Computed values

Q: What does r²SCAN+rVV10 give for lone Cs atom on a substrate-free pristine InSe single layer (where the atom settles on the sheet)?
A: The net atomic charge of Cs from Bader analysis is 0.89 e and the shortest Cs–Se distance d_min is 3.55 Å.